Within LDA, a sheet of Bi4Sb2Se4Te5 (Cm) (1 layer) (remark: doubtful) is found to have an electron affinity of 4.7 eV.